Q: What does HSE06-D3(BJ) give for the band of the O-H stretch of OH bonded to Hf and O (one mode per cell) at the reacting site after the step O-HfCl3* + H2O2 → O-HfCl2(OOH)* + HCl (earlier: HfCl4 binds at O-H and loses Cl as HCl) on hydroxylated (101) face of α-cristobalite SiO2 with 4.9 OH nm⁻² present as single silanols (A_cell = 1.6 nm²) (remark: such values missed their lab check in r2SCAN+rVV10; the product may have lower forms)?
A: The harmonic vibrational wavenumber ν̃ is 3720 cm-1.

Task: estimate the r2SCAN ΔSCF on r2SCAN+rVV10 geometries result for an O atom (bonded to C and Ti; one of 4 alike) of intact adsorbed Ti(OMe)4 on Si(100)-(2×1), with one OH and one H on each dimer, and every OH on the same side of the row (coverage 0.85 per nm²) (remark: its lab check passed, but had no case like this; the surface is metastable, as it has a lower form; at best metastable, as a reacted form is lower).
Answer: O 1s binding energy (referenced to the vacuum level of the adsorbate-free surface, calibrated to one measured line) 535.69 eV

Task: estimate the G0W0@ωB97X-D3(BJ)//ωB97X-D3(BJ) result for gaseous ScH(NHMe)2 (name: hydridobis(methylamido)scandium) (remark: not checked against measurements).
Answer: electron binding energy of occupied level 1, numbered downward from the highest with degenerate levels taken together 8.7 eV, electron binding energy of occupied level 2, numbered downward from the highest with degenerate levels taken together 9.0 eV, electron binding energy of occupied level 3, numbered downward from the highest with degenerate levels taken together 9.4 eV, electron binding energy of occupied level 4, numbered downward from the highest with degenerate levels taken together 11.3 eV, electron binding energy of occupied level 5, numbered downward from the highest with degenerate levels taken together 11.7 eV and electron binding energy of occupied level 6, numbered downward from the highest with degenerate levels taken together 13.7 eV

Task: estimate the PBE0-D3(BJ)/SMD//B3LYP-D4 result for F⁻-induced Si–Ge bond scission in the SiGe model cluster Si(GeH3)(OH)F-GeH3 in water (3 extra explicit H2O, [etchant] = 1 M, associative pathway) (remark: this method missed its lab check; the change with temperature is unreliable; ωB97M-V's barriers for Ge and SiGe are far above those from measured etch rates).
Answer: log10 of the pseudo-first-order Eyring rate constant per bond in s⁻¹ at 80 °C and 1 mol/L etchant 6.3

Task: estimate the binary-encounter-Bethe (BEB) theory on G0W0 levels//ωB97X-D3(BJ) result for gaseous Mo(NtBu)2F2 (name: bis(tert-butylimido)difluoromolybdenum) (remark: not checked against measurements).
Answer: σ_max (total electron-impact ionization) 33.6 Å² and electron impact energy at maximum σ_ion 80 eV

Task: estimate the r²SCAN result for an O atom (bonded to 1 In, 1 Ga and 1 Zn; 3.76 Å from the defect) at interstitial H (charge +1; as a hydroxyl; nearest metals Ga at 2.4 Å, Zn at 2.6 Å, In at 3.0 Å, Ga at 3.1 Å and Zn at 3.3 Å) in amorphous indium gallium zinc oxide with an atomic ratio of In:Ga:Zn = 1:3:2 (remark: such values missed their lab check; a learned potential made the glass).
Answer: ¹⁷O quadrupolar coupling constant C_Q 5.93 MHz and EFG asymmetry parameter η 0.45

Task: estimate the LAK on r2SCAN geometries result for an O atom (bonded to 2 In and 1 Ga; 3.01 Å from the defect) at an O vacancy (charge 0; the missing O was bonded to 1 In and 2 Ga; nearest metals Ga at 1.5 Å, Ga at 1.7 Å, In at 2.7 Å, Ga at 3.3 Å and Zn at 3.6 Å) in amorphous indium gallium zinc oxide with an atomic ratio of In:Ga:Zn = 3:2:1 (remark: such values missed their lab check; a learned potential made the glass).
Answer: ¹⁷O quadrupolar coupling constant C_Q 4.23 MHz

Q: What does HSE06 give for the As–Fe complex (As_N–Fe_Ga) in α-gallium mononitride (charge +2, spin 5/2, about Cs symmetry, nucleus: Ga with 4 N at 1.91 to 1.98 Å, 2.78 Å from the atom with the most spin) (remark: a state with opposed spins is lower; not HSE06's ground state)?
A: The spin-up minus spin-down electron count in the atom's Voronoi cell is 0.001 electrons, the s-projected spin magnetization within the atom's PAW sphere is 0.001 electrons, the p-orbital spin population in the atom's PAW sphere is -0.002 electrons and the d-projected spin magnetization within the atom's PAW sphere is 0.003 electrons.

Q: What does HSE06 give for the Sc–vacancy complex (Sc_Hf–V_O) in baddeleyite-type hafnium dioxide (lowest-energy structure taken separately for each charge) (remark: not checked against measurements)?
A: The lowest eigenvalue of the elastic dipole tensor in charge state -1, with the Fermi level at the VBM (positive for lattice expansion) is -4.0 eV, the intermediate principal double-force moment of the defect (elastic dipole, positive = expansive), charge -1, Fermi level at the top of the valence band is -2.3 eV and the maximum principal elastic dipole, charge -1, EF − E_VBM = 0 (positive for expansion) is 2.6 eV.

Q: What does LAK on r2SCAN geometries give for a Zn atom (bonded to 4 O; to 5 O without the defect; 3.68 Å from the defect) at an O vacancy (charge +2; the missing O was bonded to 3 In and 1 Zn; nearest metals Zn at 2.1 Å, In at 2.4 Å, In at 2.5 Å, In at 3.0 Å and Zn at 3.7 Å) in amorphous In-Zn-O with In:Zn = 2:1 (remark: such values missed their lab check; a learned potential made the glass; includes a lasting rearrangement of the glass)?
A: The QCC C_Q for Zn-67 is -13.9 MHz.

Q: What does LAK on r2SCAN geometries give for cubic ZnS (F-43m) with Cl on 6.25% of the S sites (1.6×10²¹ cm⁻³) (periodic array of neutral dopants, at the undoped r2SCAN lattice, no spin-orbit coupling) (remark: not checked against measurements; the mass is rough, as the band is strongly mixed)?
A: The v_doped/v_undoped (band velocity at the Fermi surface, supercell folding corrected) is 1.02.

Q: What does DD-PBE0 + transition-state theory with r2SCAN prefactors give for an O vacancy in amorphous In-Ga-Zn oxide (In:Ga:Zn = 1:1:2) (mean over sites) (remark: a learned potential made the glass; not checked against measurements)?
A: The base-10 logarithm of the transition-state-theory rate (per second) for the lowest-barrier vacancy hop, q = +2, 100 °C is 4.0.